beta-silicon nitride (P6_3/m, #176), O_i–Al_Si complex, charge 0, spin 1/2, about C1 symmetry, nucleus: Al with 4 N at 1.80 to 1.99 Å and 1 O at 1.99 Å, part of the defect, 1.99 Å from the atom with the most spin | PBEsol on HSE06 geometries | e²qQ/h of ²⁷Al: 17.1 MHz | N↑ − N↓ in the atom's Voronoi cell: 0.000 electrons